Relaxed structures from a DFT study of Si on P's site at the P core of the perfect 60° dislocation in InP (F-43m)

They can include metastable forms and reference structures, such as a clean host or a free molecule. Learned potentials proposed many of the starting structures, and made any amorphous part.

The defect in the dipole's cell (In288P287Si), relaxed in r2SCAN:
576
Lattice="19.6787 -20.5315 -0.9592 23.5939 20.5315 0.4259 0 0 16.707" pbc="T T T"
P 25.756 -0.47 -0.331
P 23.929 -3.845 -0.054
In 19.066 -2.973 -0.057
P 16.723 -3.874 0.043
In 26.341 -2.989 -0.048
P 21.712 -7.255 0.121
P 29.089 -7.181 0.145
In 24.118 -6.406 0.096
P 31.573 -3.562 0.1
In 12.02 -3.092 0.061
P 21.514 -17.533 0.211
In 23.968 -16.65 0.21
P 24.137 -14.086 0.226
In 26.581 -13.248 0.243
P 26.642 -10.664 0.199
In 21.779 -9.816 0.198
In 29.076 -9.791 0.229
In 16.912 -6.419 0.194
In 31.517 -6.215 0.201
In 16.81 -16.691 0.269
P 16.956 -14.138 0.333
In 19.347 -13.243 0.259
P 19.381 -10.686 0.252
In 14.638 -9.89 0.393
P 14.577 -7.366 0.401
In 34.2 -2.889 0.417
P 12.249 -10.725 0.532
In 9.828 -6.59 0.616
P 42.139 -0.468 0.587
In 37.471 0.435 0.62
P 7.416 -7.323 0.748
P 9.795 -4.086 0.743
P 35.001 -0.413 0.699
P 38.003 2.955 0.771
In 5.36 -2.926 0.922
In 33.447 4.061 0.944
In 35.858 7.291 0.889
P 33.44 6.567 1.002
P 6.099 -0.439 1.121
In 1.311 0.467 1.114
P 31.089 3.181 1.072
In 31.018 10.688 1.099
In 8.63 0.423 1.185
P 9.236 2.929 1.202
In 28.661 7.354 1.177
P 28.621 9.879 1.205
P 11.775 6.309 1.288
P 26.312 6.427 1.307
In 14.202 7.238 1.341
P 14.211 9.846 1.27
P 21.488 9.818 1.347
In 16.649 10.686 1.334
In 23.885 10.696 1.31
P 16.727 13.267 1.334
P 23.951 13.253 1.346
In 26.343 14.155 1.295
In 11.81 3.695 1.351
In 26.448 3.882 1.362
P 19.12 6.398 1.394
In 21.524 7.257 1.378
In 19.173 14.099 1.372
P 19.404 16.66 1.439
P 26.548 16.706 1.391
In 21.86 17.545 1.441
P 14.867 -0.509 1.526
P 16.867 2.975 1.475
P 24.108 2.962 1.478
In 19.278 3.834 1.49
In 17.242 0.424 1.643
P 22.166 -0.46 1.745
P 29.312 -0.418 1.724
In 24.53 0.431 1.726
P 20.282 -3.848 2.049
In 22.665 -2.987 2.011
In 31.418 0.855 2.026
P 27.673 -3.799 2.076
In 15.445 -3.003 2.071
In 30.118 -2.894 2.128
P 25.373 -7.242 2.197
In 20.49 -6.4 2.203
In 27.796 -6.375 2.217
P 17.939 -17.578 2.348
In 20.355 -16.661 2.305
P 20.526 -14.102 2.342
In 22.941 -13.231 2.316
P 22.992 -10.665 2.289
P 30.276 -10.705 2.334
In 18.194 -9.822 2.343
In 25.414 -9.816 2.282
P 18.112 -7.274 2.283
P 32.73 -7.152 2.314
P 13.12 -3.89 2.288
In 15.811 -13.254 2.433
In 13.335 -6.423 2.431
P 15.821 -10.719 2.468
In 35.203 -6.38 2.461
P 35.394 -3.804 2.512
In 11.049 -9.896 2.624
In 37.91 -2.994 2.573
P 11.007 -7.383 2.688
P 38.566 -0.487 2.701
In 41.018 0.425 2.683
In 34.045 0.681 2.827
In 6.288 -6.439 2.858
In 8.791 -3.17 2.893
In 36.949 3.916 2.873
P 6.389 -3.902 2.983
P 34.556 3.163 3.01
P 37.014 6.442 2.962
In 32.26 7.379 3.104
P 2.474 -0.428 3.181
In 4.95 0.461 3.212
P 5.487 2.994 3.248
In 29.916 4.05 3.173
P 32.22 9.893 3.171
P 9.559 -0.729 3.28
In 7.994 3.803 3.294
P 8.107 6.387 3.294
P 29.87 6.559 3.251
In 27.446 10.728 3.306
In 13.006 10.76 3.345
P 13.149 2.871 3.446
P 15.458 6.388 3.444
In 10.564 7.215 3.367
In 25.115 7.284 3.4
P 17.865 9.82 3.427
P 25.07 9.834 3.39
In 20.285 10.673 3.437
P 27.485 13.267 3.367
In 22.781 14.115 3.443
P 27.644 3.016 3.457
In 15.568 3.807 3.533
P 22.737 6.398 3.468
In 17.882 7.246 3.473
P 20.366 13.237 3.456
P 23.016 16.671 3.519
In 25.434 17.592 3.492
In 13.603 0.303 3.563
P 20.519 2.971 3.597
In 22.899 3.843 3.555
P 25.756 -0.467 3.848
P 18.521 -0.448 3.774
In 20.904 0.427 3.789
In 28.075 0.504 3.776
P 23.929 -3.843 4.123
In 19.024 -2.969 4.097
In 26.342 -2.986 4.129
P 16.673 -3.869 4.179
P 21.712 -7.253 4.297
P 29.089 -7.183 4.324
In 24.118 -6.403 4.271
P 31.573 -3.563 4.277
P 21.522 -17.536 4.384
In 16.809 -16.691 4.443
In 23.978 -16.663 4.381
P 24.141 -14.095 4.402
In 26.587 -13.262 4.422
In 19.346 -13.24 4.432
P 19.383 -10.683 4.427
P 26.645 -10.674 4.377
In 21.78 -9.813 4.373
In 29.076 -9.794 4.411
In 16.894 -6.411 4.358
In 31.516 -6.216 4.379
P 11.446 -0.65 4.437
P 16.958 -14.14 4.506
In 14.615 -9.834 4.537
P 14.53 -7.297 4.507
In 12.079 -3.111 4.507
In 34.197 -2.89 4.592
P 12.24 -10.703 4.697
In 9.82 -6.608 4.803
P 42.158 -0.47 4.758
In 37.465 0.435 4.792
P 7.409 -7.327 4.933
P 34.997 -0.413 4.875
P 38.003 2.954 4.946
P 9.814 -4.117 4.959
In 5.366 -2.936 5.097
In 33.449 4.068 5.119
In 35.858 7.309 5.06
P 31.091 3.186 5.248
P 33.442 6.575 5.176
P 6.066 -0.453 5.311
In 1.342 0.461 5.278
In 31.016 10.687 5.277
In 8.595 0.391 5.356
P 9.226 2.902 5.387
In 28.659 7.354 5.353
P 14.209 9.835 5.447
P 28.62 9.878 5.382
In 11.801 3.629 5.506
In 26.446 3.881 5.54
P 11.776 6.268 5.46
P 26.31 6.426 5.484
In 14.192 7.223 5.517
P 21.488 9.816 5.524
In 16.646 10.68 5.511
In 23.885 10.695 5.486
P 16.727 13.262 5.511
P 23.955 13.251 5.522
In 19.173 14.096 5.548
In 26.348 14.153 5.47
P 16.863 2.967 5.649
P 19.118 6.397 5.571
In 21.523 7.256 5.554
P 19.408 16.657 5.615
P 26.554 16.702 5.566
In 21.866 17.545 5.616
P 14.935 -0.533 5.739
P 24.105 2.961 5.656
In 19.27 3.834 5.666
In 17.281 0.421 5.841
P 22.144 -0.458 5.916
P 29.317 -0.416 5.899
In 24.515 0.428 5.899
P 20.262 -3.845 6.205
In 22.649 -2.986 6.178
In 31.42 0.859 6.202
P 27.675 -3.797 6.251
In 15.503 -3.009 6.274
In 30.12 -2.893 6.304
P 18.1 -7.27 6.446
P 25.374 -7.24 6.37
In 20.481 -6.397 6.372
In 27.796 -6.373 6.393
P 17.94 -17.582 6.518
In 20.354 -16.659 6.472
P 20.525 -14.101 6.513
In 22.939 -13.228 6.484
P 22.993 -10.663 6.461
P 30.277 -10.724 6.511
In 18.188 -9.82 6.513
In 25.414 -9.814 6.452
P 32.728 -7.159 6.49
In 15.807 -13.242 6.593
P 15.808 -10.703 6.605
In 13.363 -6.502 6.632
In 35.2 -6.385 6.636
P 13.221 -3.982 6.594
P 35.39 -3.808 6.687
In 37.904 -2.997 6.744
In 11.047 -9.908 6.807
In 41.01 0.424 6.841
P 11.01 -7.398 6.874
P 38.561 -0.489 6.87
In 6.285 -6.441 7.043
In 34.048 0.683 7.004
In 36.95 3.92 7.045
In 8.78 -3.168 7.086
P 37.013 6.448 7.131
P 6.381 -3.905 7.17
P 34.557 3.165 7.183
In 29.915 4.049 7.349
In 32.258 7.374 7.281
P 32.218 9.887 7.349
P 2.471 -0.429 7.368
In 4.951 0.454 7.405
P 5.483 2.988 7.431
P 29.868 6.557 7.427
P 9.534 -0.729 7.51
In 7.993 3.777 7.478
P 8.11 6.367 7.476
In 10.57 7.187 7.538
In 27.445 10.726 7.484
In 13.004 10.75 7.521
P 27.482 13.264 7.547
P 13.144 2.85 7.619
P 27.644 3.015 7.632
P 15.453 6.375 7.62
P 22.734 6.396 7.645
In 25.112 7.283 7.576
P 17.862 9.814 7.604
P 25.068 9.832 7.567
In 20.283 10.669 7.613
P 20.365 13.234 7.632
In 22.782 14.114 7.619
In 13.576 0.281 7.714
In 15.562 3.792 7.707
In 22.895 3.842 7.732
In 17.876 7.24 7.65
P 23.019 16.67 7.695
In 25.441 17.59 7.668
P 20.513 2.969 7.774
In 28.074 0.502 7.948
P 18.526 -0.454 7.978
P 25.755 -0.467 8.018
In 20.906 0.427 7.978
P 23.924 -3.844 8.289
In 19.053 -2.974 8.283
In 26.338 -2.987 8.301
In 24.115 -6.404 8.443
P 16.709 -3.879 8.379
In 23.964 -16.644 8.547
P 26.642 -10.665 8.549
In 21.778 -9.814 8.545
P 21.708 -7.254 8.465
P 29.089 -7.184 8.498
In 16.91 -6.422 8.541
P 31.574 -3.563 8.453
P 21.511 -17.532 8.556
In 16.811 -16.693 8.612
P 24.134 -14.081 8.573
In 19.346 -13.243 8.606
In 26.58 -13.25 8.585
P 19.38 -10.685 8.595
In 29.077 -9.795 8.58
In 31.516 -6.217 8.554
P 11.441 -0.673 8.625
P 16.956 -14.14 8.667
In 14.633 -9.888 8.713
P 14.567 -7.362 8.69
In 12.066 -3.131 8.71
In 34.199 -2.89 8.769
P 12.245 -10.721 8.873
P 42.123 -0.47 8.926
In 9.823 -6.619 8.987
P 35.002 -0.413 9.05
In 37.472 0.435 8.968
P 7.41 -7.335 9.112
P 38.003 2.955 9.119
P 9.801 -4.126 9.153
In 35.858 7.294 9.236
In 5.364 -2.933 9.282
In 33.448 4.062 9.294
In 1.288 0.471 9.43
P 31.09 3.18 9.423
P 33.44 6.567 9.352
P 6.075 -0.455 9.514
In 28.659 7.351 9.53
In 31.015 10.68 9.455
In 8.643 0.362 9.624
P 9.226 2.884 9.588
P 11.778 6.246 9.642
P 14.207 9.826 9.623
P 28.618 9.875 9.56
In 26.343 14.149 9.648
In 11.798 3.598 9.687
In 26.447 3.881 9.715
P 19.112 6.386 9.748
P 26.31 6.425 9.66
In 14.188 7.213 9.693
In 21.516 7.25 9.73
P 21.484 9.811 9.7
In 16.642 10.675 9.687
In 23.881 10.692 9.662
P 23.95 13.248 9.699
P 16.723 13.257 9.686
In 19.168 14.093 9.722
P 26.553 16.698 9.746
P 16.85 2.95 9.829
P 24.107 2.961 9.831
In 19.26 3.822 9.844
P 19.397 16.655 9.787
In 21.85 17.542 9.782
P 14.872 -0.55 9.967
In 17.241 0.399 10.03
P 22.164 -0.461 10.089
P 29.313 -0.418 10.074
In 24.529 0.429 10.074
P 20.285 -3.85 10.387
P 27.671 -3.799 10.425
In 22.667 -2.988 10.357
In 31.42 0.852 10.374
P 25.37 -7.24 10.545
In 15.523 -3.012 10.462
In 30.117 -2.895 10.479
P 22.988 -10.663 10.638
In 25.41 -9.814 10.628
P 18.115 -7.282 10.626
In 20.493 -6.402 10.55
In 27.793 -6.375 10.567
P 17.936 -17.576 10.697
In 20.352 -16.661 10.652
P 20.522 -14.101 10.692
In 22.937 -13.228 10.664
P 30.276 -10.716 10.683
In 18.195 -9.831 10.69
P 32.729 -7.156 10.666
P 13.265 -4.065 10.726
In 15.815 -13.271 10.769
P 15.825 -10.739 10.782
In 13.378 -6.583 10.795
In 35.201 -6.383 10.812
P 35.392 -3.806 10.864
In 37.907 -2.995 10.923
In 11.048 -9.935 10.982
In 41.014 0.427 11.029
P 11.01 -7.426 11.051
P 38.564 -0.487 11.051
In 6.285 -6.449 11.22
In 34.048 0.679 11.179
In 36.95 3.912 11.222
P 6.389 -3.911 11.349
In 8.798 -3.201 11.302
P 37.014 6.438 11.309
P 34.556 3.161 11.361
P 2.39 -0.425 11.52
In 4.825 0.493 11.504
In 29.915 4.041 11.525
In 32.256 7.362 11.457
P 32.215 9.874 11.525
P 5.462 3.005 11.593
In 7.973 3.819 11.64
P 8.098 6.397 11.642
P 29.865 6.549 11.603
In 10.565 7.198 11.701
P 25.066 9.831 11.743
In 27.443 10.724 11.66
In 13.004 10.754 11.694
P 27.48 13.263 11.724
P 13.124 2.815 11.829
P 27.642 3.011 11.808
P 15.445 6.362 11.799
P 22.735 6.397 11.82
In 17.871 7.232 11.827
In 25.113 7.282 11.752
P 17.857 9.807 11.78
In 20.277 10.664 11.789
P 20.356 13.229 11.807
In 22.771 14.109 11.793
In 25.403 17.587 11.826
P 9.571 -0.779 11.859
P 20.519 2.969 11.947
In 15.555 3.778 11.893
In 22.899 3.844 11.907
P 22.992 16.666 11.865
P 18.556 -0.457 12.137
In 13.678 0.285 12.057
In 20.928 0.429 12.144
In 28.076 0.5 12.127
P 25.757 -0.469 12.197
P 23.928 -3.845 12.473
In 19.073 -2.974 12.46
In 26.341 -2.989 12.481
P 21.71 -7.255 12.649
In 24.117 -6.405 12.623
P 16.735 -3.891 12.552
P 31.573 -3.562 12.629
P 21.511 -17.532 12.738
In 23.964 -16.653 12.73
P 26.64 -10.663 12.726
In 21.777 -9.815 12.726
P 29.088 -7.182 12.673
In 16.92 -6.436 12.717
In 31.516 -6.216 12.73
In 16.81 -16.692 12.797
P 24.134 -14.086 12.753
In 19.345 -13.244 12.787
In 26.578 -13.247 12.767
P 19.379 -10.686 12.781
In 29.075 -9.792 12.755
P 16.954 -14.139 12.859
In 14.645 -9.928 12.885
P 14.591 -7.41 12.855
In 12.138 -3.427 12.877
In 34.199 -2.89 12.946
P 11.545 -0.924 12.93
P 12.246 -10.731 13.055
P 42.136 -0.468 13.115
In 37.47 0.434 13.147
In 9.815 -6.685 13.173
P 35 -0.413 13.228
P 7.395 -7.361 13.288
P 38.003 2.954 13.299
P 9.799 -4.197 13.351
In 5.308 -2.939 13.421
In 35.857 7.285 13.415
In 33.447 4.058 13.472
P 33.438 6.563 13.53
P 5.873 -0.422 13.614
In 1.309 0.469 13.637
P 31.089 3.177 13.601
In 31.007 10.657 13.63
In 8.296 0.449 13.68
P 9.172 2.898 13.734
In 28.655 7.341 13.705
P 28.609 9.864 13.736
P 11.765 6.269 13.81
P 26.305 6.42 13.837
P 14.206 9.832 13.798
In 23.881 10.692 13.837
In 26.332 14.148 13.819
In 11.77 3.636 13.868
In 26.445 3.876 13.892
P 19.119 6.397 13.924
In 14.188 7.22 13.867
In 21.523 7.255 13.906
P 21.484 9.815 13.876
In 16.644 10.678 13.862
P 23.942 13.248 13.873
P 16.724 13.26 13.863
In 19.17 14.095 13.9
P 26.508 16.699 13.907
P 16.869 2.962 14.007
P 24.105 2.958 14.007
In 19.276 3.836 14.017
P 19.401 16.657 13.968
In 21.856 17.545 13.968
P 14.992 -0.526 14.186
In 17.334 0.421 14.202
P 22.16 -0.461 14.271
P 29.314 -0.419 14.253
In 24.526 0.427 14.253
In 22.665 -2.988 14.539
P 20.282 -3.849 14.575
P 27.673 -3.799 14.605
In 15.553 -3.021 14.627
In 31.42 0.852 14.56
P 25.372 -7.24 14.725
In 20.491 -6.401 14.732
In 27.795 -6.375 14.745
In 30.118 -2.895 14.657
In 20.353 -16.66 14.834
In 22.939 -13.23 14.843
P 22.99 -10.664 14.817
In 25.411 -9.813 14.808
P 18.111 -7.278 14.814
P 32.729 -7.153 14.842
P 17.937 -17.577 14.878
P 20.523 -14.102 14.871
P 30.276 -10.708 14.859
In 18.191 -9.828 14.874
P 13.363 -4.184 14.917
In 15.811 -13.256 14.96
P 15.815 -10.72 14.989
In 13.421 -6.677 14.98
In 35.202 -6.382 14.989
P 35.392 -3.805 15.042
In 37.908 -2.995 15.102
In 11.045 -9.945 15.166
P 11.025 -7.439 15.237
P 38.563 -0.487 15.23
In 41.013 0.426 15.211
Si 11.444 -0.873 15.326
In 6.26 -6.471 15.388
In 8.667 -3.2 15.415
In 34.049 0.68 15.358
In 36.95 3.913 15.402
P 6.29 -3.935 15.496
P 34.556 3.162 15.54
P 37.014 6.44 15.491
In 32.254 7.36 15.636
P 9.262 -0.705 15.702
P 2.436 -0.425 15.728
In 29.913 4.041 15.702
P 32.212 9.871 15.704
In 4.893 0.483 15.774
P 5.471 3.005 15.783
In 7.977 3.817 15.819
P 8.1 6.397 15.825
P 29.863 6.549 15.781
In 27.436 10.714 15.837
In 10.561 7.21 15.881
In 25.112 7.279 15.93
P 25.06 9.827 15.92
In 13.006 10.758 15.871
P 27.459 13.251 15.896
P 13.158 2.96 15.996
P 27.641 3.011 15.986
P 15.467 6.408 15.972
P 22.734 6.397 15.998
In 17.891 7.258 16.004
P 17.868 9.828 15.957
In 20.288 10.676 15.967
P 20.364 13.239 15.986
In 22.779 14.116 15.973
P 23.008 16.672 16.05
In 25.425 17.591 16.024
In 13.561 0.42 16.103
P 20.52 2.971 16.125
In 15.598 3.835 16.067
In 22.9 3.844 16.084
P 18.559 -0.453 16.335
In 20.931 0.432 16.334
In 28.075 0.5 16.305
